When RhNi3Si2 (rhodium nickel silicide) in Pmc2_1, orthorhombic is calculated with HISS, the calculated band gap is 0.0 eV.